Calculated properties

Task: estimate the transition-state theory on rev-vdW-DF2//r2SCAN+rVV10 (no better than guessing on published processes) result for the initial uptake of tetrakis(tert-butoxo)hafnium with no inhibitor on bare (001) face of TiSi₂ in the C54 structure versus a-HfO₂ with an areal OH density of 6.7 nm⁻² (precursor pressure of 10 Pa) (remark: this method missed its lab check on sticking probabilities; first steps on ideal surfaces, not a film's selectivity; one patch of a glass that a learned potential made; the slab has a lower form; this approach missed its lab check on selectivity; uptake on TiSi2(001) may be too high).
Answer: log10 of the uptake rate on TiSi2(001) over that on HfO2 (150 °C) 0.0, log10 of the uptake rate on TiSi2(001) over that on HfO2 (250 °C) 0.0 and log10 of the uptake rate on TiSi2(001) over that on HfO2 (350 °C) 0.3